Computed values

1. Ag2BiGeO5 (space group P-3, #147): r2SCAN+rVV10 ρ 7.67 g/cm³, energy above the lowest-energy combination of other phases 147 meV/atom, atomization energy per atom 3.97 eV/atom, DOS at E_F 0.10 per eV per atom
2. YVO3 (space group P63mc, #186): r2SCAN+U ρ 4.89 g/cm³, energy above the lowest-energy combination of other phases 131 meV/atom
3. TiFeAl (space group Cmcm), (011) surface: GGA-PBEsol work function 4.16 eV
4. NiGaO3 (space group Pna21, #33): r2SCAN+U calculated band gap 0.22 eV